First-principles data

According to r²SCAN shifted to the HSE06 gap, Na2CaHfO4 [P2/m] has a refractive index n for 589 nm light polarised at 38° to the c axis of 1.77, an index of refraction along b at a wavelength of 589 nm of 1.85 and a RI at 589 nm (vibration direction 18° from a) of 1.89.
According to r2SCAN, Al1 Ga2 Y6 [P6̄2m] has a g(E_F) of 0.57 per eV per atom.
At the r²SCAN+rVV10 level, Ba4 Cl10 Pb1 [R3̄m] shows a volume of 31 Å^3/atom.
According to r²SCAN+rVV10, La1 Rb1 S3 Zn1 [Cmcm] has a volume of 28 Å^3/atom.
According to r2SCAN, Fe1 Ga1 Ru1 Ta1 [F4̄3m] has a bulk elastic modulus of 250 GPa.
According to r2SCAN, LaScPd2Sn2 [P-3m1] has an interband ε_2 at 3 eV of 9.4 and an interband ε_2 at 5 eV of 9.9.
At the r²SCAN+rVV10 level, CH₇N₇O₄ [P1̄] shows a nearest-neighbour bond length d(H–N) of 1.01 Å, a nearest-neighbour bond length d(O–N) of 1.22 Å, a nearest-neighbour bond length d(C–N) of 1.32 Å and a shortest N–N distance of 1.36 Å.
According to r2SCAN, Cu1 F6 Hg1 Li2 [P2₁/c] has a theoretical VBM–CBM gap of 1.8 eV.
According to r2SCAN, Ca3 F8 Hg1 [Pm3̄m] has an average electron effective mass of 0.71 m₀.
At the r²SCAN+U level, Cd1 K4 O12 Pu3 [Im3̄m] shows a volume of 15 Å^3/atom.
According to r²SCAN+rVV10, TlAgThBr6 [P-31c] has a 6s orbital population per Tl atom (occupied states) of 2.0, an occupied Tl 6s band centre relative to the VBM of -3.68 eV, a 6p orbital population per Tl atom (occupied states) of 0.8, a 4d orbital population per Ag atom (occupied states) of 9.9, an occupied Ag 4d band centre relative to the VBM of -2.07 eV and a 6d orbital population per Th atom (occupied states) of 2.1.
According to r²SCAN+U, Cr1 O5 P1 [Pnma] has a nearest-neighbour bond length d(Cr–O) of 1.53 Å and a nearest-neighbour bond length d(P–O) of 1.53 Å.